## amorphous In-Ga-Zn oxide (In:Ga:Zn = 10:1:1), O atom (bonded to 2 In and 1 Ga; to 2 In, 1 Ga and 1 Zn without the defect; 3.19 Å from the defect) at interstitial H (charge +1; as a hydroxyl; nearest metals In at 2.7 Å, In at 2.7 Å, In at 2.9 Å, Zn at 3.1 Å and In at 3.1 Å)
LAK on r²SCAN geometries results
remark: such values missed their lab check; a learned potential made the glass
oxygen-17 quadrupolar coupling C_Q: 4.07 MHz

## Ni(CH2CHCH2)Cp adsorbed on Ni/Si-terminated NiSi(111) precovered with 3.5 CH3 per nm², 1.16 nm² cell
optB88-vdW//rev-vdW-DF2 results
remark: the same calculation in rev-vdW-DF2 missed its lab check on clean surfaces
ΔEf (ref. gaseous Ni(C3H5)(C5H5)): -1.33 eV
change in adsorbate binding energy from the clean surface (positive = weakened, negative = strengthened): 0.71 eV

## amorphous In-Zn oxide (In:Zn = 1:5), O atom (bonded to 4 Zn; 2.59 Å from the defect) at interstitial H (charge -1; as H on metal; nearest metals Zn at 1.7 Å, Zn at 1.8 Å, Zn at 2.2 Å, Zn at 2.7 Å and Zn at 2.7 Å)
DFT-r2SCAN results
remark: not checked against measurements; a learned potential made the glass; usually not the lowest form at this charge; without the cell's charged background, about 0.2 eV higher per unit of positive charge; with the core hole its sign may differ
O 1s binding energy shift in the initial-state approximation, relative to the O mean in the pristine film: -0.23 eV
ΔEB(O 1s, initial state) with respect to the same site in the defect-free cell: -0.39 eV

## solid La(C2H12B2N)3(thf) (C2H12B2N has SMILES [BH3-][N+]([BH3-])(C)C), molecular crystal, space group Pca21, 8 formula units per primitive cell, hypothetical packing copied from the Nd analogue, an ordered model of a disordered crystal
rev-vdW-DF2 results
remark: this method missed its lab check on differences between like compounds; this functional's sublimation energies depend on the pseudopotentials
ΔE_sub (static, no vibrations): 143.5 kJ mol⁻¹
Δ_subH at 298 K (approximated by static Δ_subE − 2RT): 138.6 kJ mol⁻¹
E_coh (relative to isolated molecules at the in-crystal geometry): 152.1 kJ mol⁻¹
monomer relaxation energy E(optimized) − E(crystal geometry): -8.6 kJ mol⁻¹

## amorphous HfO2 on amorphous Al2O3, O atom (bonded to 3 Al at 1.77 to 1.83 Å; 2.4 Å from the defect's centre; 3.8 Å into the amorphous Al2O3 from the interface) at an O vacancy (charge +2; 3.1 Å into the amorphous Al2O3 from the interface) in a stack
r²SCAN ΔSCF on HSE06 geometries results
remark: atoms' shifts narrowly missed their lab check; one small model of the interface; atoms move off their sites; the defect has rebonded away from its first site
O 1s XPS peak shift toward higher binding energy from the average position inside the amorphous Al2O3 before the defect is introduced: 1.26 eV

## a-In–Ga–Zn–O with cation ratio In:Ga:Zn = 1:2:1, O atom (bonded to 3 Ga and 1 Zn at 1.88 to 2.29 Å), defect-free, melt-quenched sample 8
LAK on r²SCAN geometries results
remark: such values missed their lab check; a learned potential made the glass
oxygen-17 quadrupolar coupling C_Q: 3.13 MHz

## isolated Ni atom adsorbed at the B-type ledge of Pd(111) (triangular microfacet geometry)
r²SCAN+rVV10 results
remark: the slab's magnetism may be an artefact
ΔE(terrace → step foot): -0.802 eV

## CF2 adsorbed on α-Al2O3(1-102) fluorinated to 8.2 terminal (μ1) F and 8.2 bridging F per nm², non-dissociative adsorption, θ = 0.82 nm⁻²
rev-vdW-DF2//r²SCAN+rVV10 results
remark: not checked against measurements; the surface is metastable, as it has a lower form; a bond of the surface opens
adsorption energy (negative if bound): -1.45 eV

## Ir(hfac)(CO)2(ads) → Ir(CF3C(O)CC(CF3)O)(CO)2(ads) + H(ads) on Ir(111) bearing 4.3 C2H5 per square nanometre, 1.61 nm² cell, hfac: hexafluoroacetylacetonate
harmonic transition-state theory on r²SCAN+rVV10//rev-vdW-DF2 results
remark: the same calculation in rev-vdW-DF2 missed its lab check on clean surfaces' barriers; the barrier may be too high, as the path starts above the reactants' lowest state; any barrier to entering the layer is left out; may be too fast, as any rise to the separated fragments isn't counted
log10 of the reactive sticking probability at 300 °C, assuming no blocking by the layer: 0.0

## amorphous In-Ga-Zn oxide (In:Ga:Zn = 2:3:1), Ga atom (bonded to 5 O; 3.77 Å from the defect) at an O vacancy holding two H (charge 0; as two H on metals; the missing O was bonded to 1 In, 2 Ga and 1 Zn; nearest metals Ga at 2.0 Å, Ga at 2.2 Å, In at 2.3 Å, Zn at 2.8 Å and Ga at 3.4 Å)
HSE06 on r²SCAN geometries results
remark: such values missed their lab check; a learned potential made the glass
C_Q(⁷¹Ga): 10.9 MHz

## quartz-type GeO2, (Al_Ge + Si_Ge) complex, charge 0, spin 1/2, about C1 symmetry, nucleus: Ge with 4 O at 1.72 to 1.75 Å, 3.96 Å from the atom with the most spin
PBEsol on HSE06 geometries results
remark: HSE06, which gave the structure, may spread the hole too far
e²qQ/h of ⁷³Ge: 15.3 MHz
Voronoi spin population of the atom: -0.001 electrons

## gaseous AlFBr2, name: dibromofluoroaluminium
G0W0@ωB97X-D3(BJ)//ωB97X-D3(BJ) results
remark: not checked against measurements
binding energy of occupied level 8, counted from the highest, with levels of like energy grouped: 24.7 eV
binding energy of occupied level 9, counted from the highest, with levels of like energy grouped: 36.7 eV

## F-43m phase of GaSb with S-for-Sb substitution at 6.25% of the Sb positions (doping level 1.1×10²¹ cm⁻³), periodically arranged neutral impurities, cell dimensions from r2SCAN+rVV10 for the undoped crystal, no spin-orbit interaction
TASK on r²SCAN geometries results
remark: the same calculation in HSE06 missed its lab check
theoretical energy gap change due to doping, between the band edges of host character: -0.302 eV

## polar o-Hf0.5Zr0.5O2 with 3.12% of the cations replaced by Mg and 1.56% of the O sites left vacant as compensation, (001) film, +1% biaxial strain, Zr16Hf15MgO63 SQS cell, homogeneous polarization switching with polar and spacer layers interchanged
DFT-PBEsol results
remark: not checked against measurements
ferroelectric switching energy barrier: 33.6 meV per formula unit
E_reversed − E_initial (dopants fixed in place): 14.7 meV per formula unit
½ΔP on switching, c-axis component: 47.4 μC cm⁻²

## H_i near the SiO2/Si(001) interface, biaxially stretched by 1.5%, 1.2 Å inside a-SiO2 from interface 1, coordinated by 1 Si (q = +1) or 1 H (q = -1)
DFT-HSE06 results
remark: one site in one model; a metastable level; its rebonding leaves an atom further out short of a bond; the defect moves or rebonds away from this site; the H stays a proton, with its electrons on the stack's own atoms; not converged with the cell's size; its depth differs with its charge; this method missed its lab check; includes rebonding
offset ΔQ of the potential energy minima in the configuration coordinate diagram, 0/-1: 10.2 amu^½ Å

## a-In–Ga–Zn–O with cation ratio In:Ga:Zn = 1:3:2, O atom (neighbours Ga at 1.84 Å (which has 4 O), Ga at 1.88 Å (4 O), Ga at 1.98 Å (5 O), In at 2.53 Å (6 O); 2.4 Å from the defect) at an O vacancy (charge +2; the missing O was bonded to 1 In, 2 Ga and 1 Zn; nearest metals In at 2.1 Å, Zn at 2.3 Å, Ga at 2.4 Å, Ga at 2.4 Å and In at 2.8 Å)
DFT-r2SCAN results
remark: such values missed their lab check; a learned potential made the glass
oxygen-17 quadrupolar coupling C_Q: 3.84 MHz
η (EFG): 0.30

## amorphous In-Ga-Zn oxide (In:Ga:Zn = 3:2:1), O atom (bonded to 1 In, 1 Ga and 1 Zn; 2.82 Å from the defect) at interstitial H (charge -1; as H on metal; nearest metals In at 1.8 Å, In at 1.9 Å, In at 2.7 Å, In at 3.0 Å and Zn at 3.2 Å)
DFT-r2SCAN results
remark: such values missed their lab check; a learned potential made the glass; usually not the lowest form at this charge
oxygen-17 quadrupolar coupling C_Q: 5.37 MHz
η (EFG): 0.53

## TiN (space group Fm-3m), randomly distributed substitutional S on N sites, 2.9 defects per 100 lattice sites, i.e. 6% of the N sublattice
DFT-PBEsol results
atomic RMSD from ideal lattice sites: 0.09 Å
largest principal strain against the perfect crystal at equal volume, in any cell, uncertain by up to 2 points: 0.2 %

## TiSi2 (space group Cmcm), vacancy-mediated migration of Pt, on the Ti site, paired with a V_Ti, axes a < c < b
RPBE on r²SCAN geometries results
remark: the same calculation in r2SCAN missed its lab check
Q at fixed vacancy concentration: 3.41 eV

## GaAs, (Si_As + V_As) complex, most stable geometry for each charge state
DFT-HSE06 results
lowest eigenvalue of the elastic dipole tensor in charge state 0 (positive for lattice expansion): -10.8 eV
middle principal value of the elastic dipole tensor Pij at q = 0 (positive = expands the crystal): -1.6 eV
P1 in the 0 charge state (elastic dipole principal values ordered P1 ≥ P2 ≥ P3, positive for dilatation of the crystal): 0.3 eV

## CHOH* dissociating to HCO* + H* on Al/Cu-terminated η2-CuAl(001) (b < c < a)
harmonic transition-state theory on RPBE//rev-vdW-DF2 results
base-10 logarithm of the forward reaction rate constant in s⁻¹ at 200 °C: 7.4
base-10 logarithm of the forward reaction rate constant in s⁻¹ at 300 °C: 8.4
base-10 logarithm of the forward reaction rate constant in s⁻¹ at 400 °C: 9.1
lg(k_rev/s⁻¹) at 300 °C, site-normalised, unit coverages: 1.6

## diamond cubic Si (space group Fd-3m), Pt on Si's site next to interstitial Li, net spin 0 μB at charge +1 and 1 μB at charge 0
HISS results
remark: the spin is unsure; such values missed their lab check
FWHM at 0 K of the luminescence from electron capture by a centre of charge +1: 0.11 eV
0 K emission peak width (FWHM) for capture of a VBM hole by the 0 charge state: 0.12 eV

## substitutional Sn atom in the top layer of Ti(0001)
r²SCAN+rVV10 on rescaled rev-vdW-DF2 geometries results
remark: the same calculation in rev-vdW-DF2 missed its lab check on pure metals; magnetic, but relaxed without spin; reference state: magnetic, but relaxed without spin
segregation energy E_seg with respect to the same type of site at a depth of 4.5 Å (negative if this site is favoured): -1.35 eV

## AlN, (O_N + Y_Al) complex, charge -1, atom: O with 3 Al at 1.76 to 1.93 Å and 1 Y at 2.18 Å, part of the defect
DFT-r2SCAN results
ground-state Bader charge of O: -1.72 e

## the transition state in the aqueous cleavage of the Si-F bond of Si(SiH3)3-F (a cluster model of silicon after a halogen's etch) by water, 1 further explicit water, in pure water, direct path with no adduct; at this point: Si-O forms, Si-F breaks and 2 H transfers
B3LYP-D4/C-PCM results
interatomic distance r(Si-F) for the bond to the departing group: 1.938 Å
unsigned wavenumber of the imaginary mode: 188 cm-1
silicon–oxygen separation along the forming bond: 1.747 Å
angle between the incoming and leaving groups at the reaction center: 82 degrees

## a-C:H with 36 at.% H (modeled as C96H54), reaction C=C + HBr → C(Br)-CH of one molecule with one C=C bond, representative 1.32 Å C=C bond, attacked C with 3 C neighbours, partner C with 3 C neighbours at 116° and 126° to the double bond
PBE0-D3(BJ) on r²SCAN+rVV10 geometries results
remark: barely checked against measurements; the glass is a bond-switching model; probably about 0.2 eV too low, to judge by coupled cluster on molecules
E(TS) − E(free molecule) − E(empty glass): 1.84 eV

## bare Ta(110), ordered monolayer of the amine C18H39N (R-NH2 → RNH2*, R = octadecyl), 3.72 molecules per nm², 2 per cell
rev-vdW-DF2 results
remark: this kind of calculation missed its lab check; such changes were mostly too negative
coating-induced work function change: -2.57 eV

## bilayer of GaSe-type Ga2SSe (Se-Ga-Ga-S from the bottom) on ZrS2 with its upper layer shifted 5/12 of the cell's long diagonal from AbC CbbC stacking, stacking letters from the bottom up, uppercase anions and lowercase cations, common strained lattice, AbC AccA at a shift of 1/3
r²SCAN+rVV10 results
remark: not checked against measurements
energy relative to AbC AccA stacking: 9.12 meV per unit cell
vdW gap d_vdW (atomic plane to atomic plane): 3.206 Å
potential step ΔV (upper minus lower vacuum): -137.7 mV

## HfSi (space group Pnma), (C_i + V_Hf) complex
DFT-r2SCAN results
remark: another form may be the real one
relaxation volume V_rel calculated with a supercell of 192 lattice sites: -0.6 Å³
separation between the defect atom and its nearest Si neighbour: 1.97 Å
d(C–vac): 1.72 Å
Bader net charge of the carbon atom forming the defect: -2.19 e

## substitutional Ru on the Mo site at the (112)[1-10] symmetric tilt grain boundary of C11b MoSi2, with 4.89 solute atoms per square nanometre
r²SCAN + Landauer transport results
remark: this method missed its lab check on pure metals' clean boundaries; the functionals differ widely on the added resistance; may not be converged; sensitive to the cell, as the crystal has few channels
impurity-induced excess boundary resistance (resistance × area): 15.3 fΩ m²
RA product: 30.2 fΩ m²
⟨R⟩, average electron reflection probability: 79.7 %
Landauer conductance per unit cross-sectional area: 0.02643 ×10¹⁵ S/m²

## rutile SnO2, (Zn_Sn + Zn_Sn) complex, charge -3, spin 1/2, about Cs symmetry, nucleus: Sn with 6 O at 2.05 to 2.07 Å, 4.81 Å from the atom with the most spin, mean of 2 alike
DFT-HSE06 results
remark: the isotropic part lacks core polarization
tin-119 hyperfine tensor eigenvalue with the smallest absolute value: 6.51 MHz
¹¹⁹Sn HFC tensor principal value (second largest in magnitude): 8.79 MHz
principal ¹¹⁹Sn hyperfine coupling constant of largest magnitude: 8.86 MHz

## Pd on Ru's site in amorphous Ru72B28, mean over sites
DFT-r2SCAN results
remark: this method missed its lab check; a learned potential made the glass; some hops differ from the host atom's; sites were chosen for an easy hop of the host's atom
Ea(vacancy hop) − Ea(Ru self-hop), from barrier difference minus vacancy binding: -0.68 eV